First-principles data

Crystal & Symmetry & Method & ΔH$_f$ [eV per atom] \\
\hline
trigonal Al$_2$Bi$_2$O$_7$Rb$_2$ & P-3m1, trigonal & PBE & -2.05 \\
orthorhombic SnCN$_2$H$_5$Br$_3$ & Amm2, orthorhombic & LDA & -0.67 \\